HSE06 on r²SCAN geometries predicts that an In atom (bonded to 5 O at 2.06 to 2.25 Å) in amorphous indium gallium zinc oxide with an atomic ratio of In:Ga:Zn = 3:1:2 (defect-free, quenched sample 5) (remark: such values missed their lab check, which had only other elements; a learned potential made the glass; the sign means little, as η is near 1) has a ¹¹⁵In quadrupole coupling C_Q (eQV_zz/h) of 274 MHz.
r²SCAN+rVV10 gives an N dangling bond (backed by two Si) near the interface of Si3N4 on the polar faces of Al0.25Ga0.75N (3.3 Å into the amorphous Si3N4 from interface 1, the metal face, (0001), of Al0.25Ga0.75N against Si3N4, total charge 0, reaction: N-H + H′2 → N-H′ + HH′) (remark: one path at one site in one model; not checked against measurements) an E$_{TS}$ − E$_{IS}$ of 1.82 eV, a reverse barrier of 1.82 eV and a ΔE = E$_{final}$ − E$_{initial}$ of 0.00 eV.
DFT-HSE06 predicts that N on Sb's site in free-standing monolayer antimonene (buckled honeycomb) (remark: such sites, shapes and spins missed their lab check) has a total spin magnetization for charge state +1 of 1 μ_B, a d(N–Sb) to the nearest neighbour at q = +1 of 2.13 Å, a q$_{Bader}$(N), charge state +1 of -1.34 e, a total spin magnetization for charge state 0 of 0.0 μ_B, a d(N–Sb) to the nearest neighbour at q = 0 of 2.13 Å and a q$_{Bader}$(N), charge state 0 of -1.46 e.
r²SCAN-D4//PBE0-D3(BJ) gives the gas-phase reaction Bi(NEtMe)3 → Bi(NEtMe)2 + NEtMe (remark: not checked against measurements) a ΔH$_{diss}$(298 K) of the bond of 167.6 kJ mol⁻¹.
HSE06 on r²SCAN geometries gives an O atom (neighbours Ga at 1.81 Å (which has 3 O), In at 2.07 Å (5 O), Zn at 2.07 Å (4 O); 4.4 Å from the defect) at an O vacancy holding one H (charge 0; as H on metal; the missing O was bonded to 1 In, 1 Ga and 1 Zn; nearest metals Ga at 1.8 Å, In at 2.1 Å, Zn at 2.5 Å, Ga at 2.9 Å and Zn at 3.1 Å) in amorphous indium gallium zinc oxide with an atomic ratio of In:Ga:Zn = 1:2:1 (remark: not checked against measurements; a learned potential made the glass; it may ionize in a larger cell; this form is never the stable one in HSE06) a ¹⁷O a$_{iso}$ of -31.9 MHz, a ¹⁷O HFC tensor principal value of least magnitude of -21.3 MHz, an intermediate-magnitude ¹⁷O A-tensor principal component of -22.2 MHz and a largest-magnitude principal value of the ¹⁷O hyperfine tensor of -52.1 MHz.
HSE06 (partly with r²SCAN force constants) + T-matrix and Boltzmann transport gives interstitial Fe in zinc-blende GaAs in F-43m (neutral, 2 unpaired electrons, 1e20 defects/cm³) (remark: the same calculation in r2SCAN missed its lab check; leaves out scattering by the defect's spin or reorientation) a LTC at 300 K with a 20 nm boundary MFP of 6.13 W/(m·K), a LTC at 300 K with a 100 nm boundary MFP of 12.5 W/(m·K) and a LTC at 300 K with a 1000 nm boundary MFP of 22.0 W/(m·K).
transition-state theory on r²SCAN+rVV10 gives a lone Mo adatom on an Au-doped Mo(110) surface (1/4 of top-layer sites substituted) (remark: not checked against measurements; the adatom is metastable, as it's lower once it enters or rearranges the surface; the added element's arrangement is assumed) a surface-diffusion hop rate per path, lowest-barrier direction, 25 °C of 4.6e-12 s⁻¹, a surface-diffusion hop rate per path, lowest-barrier direction, 100 °C of 2.7e-07 s⁻¹, a surface-diffusion hop rate per path, lowest-barrier direction, 250 °C of 0.076 s⁻¹ and a surface-diffusion hop rate per path, lowest-barrier direction, 400 °C of 79 s⁻¹.
LAK on r²SCAN geometries predicts that a Zn atom (bonded to 4 O; 3.34 Å from the defect) at an O vacancy holding one H (charge +1; as H on metal; the missing O was bonded to 1 In, 2 Ga and 1 Zn; nearest metals Ga at 1.8 Å, Zn at 1.9 Å, In at 2.6 Å, Ga at 2.9 Å and Ga at 3.3 Å) in amorphous indium gallium zinc oxide with an atomic ratio of In:Ga:Zn = 1:3:6 (remark: such values missed their lab check; a learned potential made the glass; includes a lasting rearrangement of the glass) has a ⁶⁷Zn quadrupolar coupling constant C_Q of 35.7 MHz.
r²SCAN-D4//ωB97X-D3(BJ) gives gaseous Ir(OAc) (name: (acetato)iridium) (remark: the singlet is spin-contaminated, so the true gap may differ much; a ground state's spin is unsure) a relative electronic energy of the singlet (triplet = 0) of -0.01 eV.
PBE0-D3(BJ)//ωB97X-D3(BJ) predicts that the gas-phase dissociative ionization e⁻ + Pt(MeCp)Me2 → Pt(MeCp)Me + CH3⁺ + 2 e⁻ (remark: not checked against measurements; a ground state's spin is unsure) has a thermodynamic threshold energy at 0 K of 12.53 eV.
rev-vdW-DF2 predicts that solid Ru(C5H3BrI)(C5H5) (C5H3BrI has SMILES Brc1c[cH-]cc1I) (molecular crystal, space group P212121, 4 formula units per primitive cell, hypothetical packing copied from the Fe analogue) (remark: this method missed its lab check on differences between like compounds; melting and decomposition are ignored; this method overstates metal-organics' vapor pressures, on average over tenfold; this functional's sublimation energies depend on the pseudopotentials) has a log₁₀(P$_{sat}$/Pa) at 25 °C of -1.3, a log₁₀(P$_{sat}$/Pa) at 50 °C of 0.1, a log₁₀(P$_{sat}$/Pa) at 100 °C of 2.2, a log₁₀(P$_{sat}$/Pa) at 150 °C of 3.8 and a T$_{sub}$ at a vapor pressure of 1 Torr of 371 K.
rev-vdW-DF2 gives the decomposition of chemisorbed or physisorbed Al(CH$_{3}$)Br$_{2}$ to surface-bound Al(CH$_{3}$)Br and Br on Al/Sc-terminated Al$_{3}$Sc(111) a length of the breaking Al-Br bond in the transition state of 3.32 Å, an absolute value of the transition-state imaginary frequency, frozen slab of 30 cm-1, a net charge on the adsorbate at the saddle point (Bader partitioning) of -0.90 e and a zero-point energy correction to the forward activation energy of 0.00 eV.
PBE0-D3(BJ)//ωB97X-D3(BJ) gives the gas-phase dissociative ionization e⁻ + MoO(acac) → MoO⁺ + acac + 2 e⁻ (acac: acetylacetonato) (remark: not checked against measurements; a ground state's spin is unsure) a thermodynamic threshold energy at 0 K of 12.62 eV.
HSE06 on r²SCAN geometries predicts that an O atom (bonded to 2 In and 2 Ga; 3.36 Å from the defect) at interstitial H (charge -1; as H on metal; nearest metals Ga at 1.5 Å, Zn at 2.6 Å, Ga at 3.0 Å, Ga at 3.0 Å and Ga at 3.1 Å) in amorphous In-Ga-Zn oxide (In:Ga:Zn = 1:3:2) (remark: such values missed their lab check; a learned potential made the glass; usually not the lowest form at this charge) has a ¹⁷O quadrupole coupling constant (C_Q) of -0.62 MHz.
r²SCAN on HSE06 geometries predicts that the N$_{\mathrm{O}}$-N$_{\mathrm{O}}$ associate in monoclinic hafnium oxide in P2$_{1}$/c (charge +2, spin 1, on the O site with 3 Hf at a mean 2.08 Å and the O site with 3 Hf at a mean 2.08 Å, about C1 symmetry, nucleus: O with 4 Hf at 2.15 to 2.25 Å, 2.84 Å from the atom with the most spin) (remark: the sign means little, as η is near 1) has a quadrupolar coupling constant χ of oxygen-17 of -0.72 MHz.
DFT-r2SCAN gives an O atom (bonded to 2 In and 2 Ga; 3.19 Å from the defect) at an O vacancy (charge +2; the missing O was bonded to 2 In and 2 Zn; nearest metals Zn at 2.3 Å, Zn at 3.1 Å, In at 3.1 Å and In at 3.2 Å) in amorphous InGaZnO4 of low density (5.24 g/cm³) (remark: not checked against measurements; a learned potential made the glass; without the cell's charged background, about 0.2 eV higher per unit of positive charge; with the core hole its sign may differ) an initial-state oxygen 1s core-electron binding energy minus its mean value in the film without defects of 1.06 eV and an O 1s BE shift (initial state only, same atom, defective minus pristine) of -0.05 eV.
r²SCAN+rVV10 gives polar orthorhombic ZrO$_{2}$ containing Ge on 6.25% of cation sites and uncompensated V_O on 1.56% of O sites (stress-free, one quasi-random Zr30Ge2O63 cell) a mean Bader charge on Ge atoms of 1.92 e, a mean Bader charge on Zr atoms of 2.69 e and a mean Bader charge on O atoms of -1.34 e.
RPBE//r²SCAN+rVV10 gives the reaction GeH4(g) → GeH3* + H* (dissociative adsorption) at the two atoms of one dimer (bare Ge and bare Ge) on clean Si$_{0.75}$Ge$_{0.25}$(001)-(2×1), coherently strained to the Si lattice constant (−1.0%) (2.36 nm² cell) (remark: r2SCAN+rVV10 missed its lab check on barriers; one random arrangement of the alloy) a forward reaction barrier from the adsorbed state of 0.62 eV, a saddle-point energy relative to the separated reactants of 0.75 eV, a reverse barrier of 1.76 eV and an overall energy barrier (largest rise from any state to a later one) of 0.75 eV.
HISS predicts that the Ir$_{\mathrm{Si}}$ defect in 4H-silicon carbide in P6$_{3}$mc (on the hexagonal site of Si, net spin 0 μB at charge +1 and 1 μB at charge 0) (remark: such barriers missed their lab check, and real ones can be far lower) has a Marcus barrier for conduction-band electron capture by the +1 charge state of 1.32 eV, a classical barrier to hole trapping by the defect in charge state 0, from configuration-coordinate curves of 2.44 eV and a nonradiative hole capture barrier in the Marcus approximation, charge state 0 before capture of 2.07 eV.
optB88-vdW on rev-vdW-DF2 geometries gives an ordered monolayer of the carboxylic acid C5H10O2 (R-COOH → RCOO* + ½ H2, R = butyl) on bare Au(111) (3.92 molecules per nm², 2 per cell) (remark: this kind of calculation missed its lab check; such changes were mostly too negative; noisy by about 0.05 eV; without the herringbone reconstruction) a coating-induced work function change of -0.69 eV.
r²SCAN-D4//ωB97X-D3(BJ) gives gaseous RuF2(NH2) (name: amidodifluororuthenium) (remark: a ground state's spin is unsure) an electronic energy of the quartet relative to the doublet of -0.06 eV.
r²SCAN+rVV10 predicts that perovskite BaTiO3 ((110) film at -2% biaxial strain, space group Amm2, pseudocubic axes a ≤ b) (remark: this method missed its lab check; the cell is polar, so this may be a frozen ferroelectric's response; r2SCAN+rVV10 missed a lab check of how strain shifts anatase's soft mode) has a soft-mode frequency ω$_{s}$ in the a direction of 199 cm-1, a soft TO mode frequency for E ∥ b of 199 cm-1, an ω$_{soft}$ (E ∥ c) of 96 cm-1, a ratio of the soft-mode dielectric strength to the ionic permittivity along a of 0.11, a soft-mode fraction of the ionic dielectric constant along b of 0.11 and a soft-mode fraction of the ionic dielectric tensor component ε$_{ion}$,cc of 0.99.
harmonic transition-state theory on optB88-vdW//rev-vdW-DF2 predicts that the reaction CH3C(C)NC* → CH3CC* + CN* on Al/Co-terminated CoAl(110) (remark: the same calculation in rev-vdW-DF2 missed its lab check on barriers; the program warned about an electronic state) has a log10(k$_{f}$/s⁻¹) at 200 °C of 4.9, a log10(k$_{f}$/s⁻¹) at 300 °C of 6.3 and a log10(k$_{f}$/s⁻¹) at 400 °C of 7.2.
r²SCAN+rVV10 gives HCHO adsorbed on bare Co(0001) (coverage 1.19 per nm², intact) (remark: this method missed its lab check) a ΔE$_{ads}$ (negative means binding) of -1.36 eV.